DFT results

| Compound | Functional | Ideal work of separation (W_sep) [J m⁻²] | Minimum atom–atom distance between film and substrate [Å] | Dipole potential step across the interface [eV] |
|---|---|---|---|---|
| I4/mmm XeF2(110) on R-3m GeSb2Te4(0001) | r2SCAN+rVV10 | 0.20 | 3.40 | -0.02 |